DFT results

Q: What does r2SCAN give for the Ga_Mg–B_Mg center in periclase (MgO) (q = 0) (remark: such values missed their lab check, which had only other elements)?
A: The Mg 2p core-electron binding energy shift ΔCEBE referenced to defect-free bulk (initial-state model, mean of 2 atoms at a distance of 2.6 Å from the defect centre) is 0.29 eV and the Mg 2p core-electron binding energy shift ΔCEBE referenced to defect-free bulk (initial-state model, mean of 2 atoms at a distance of 2.7 Å from the defect centre) is 0.11 eV.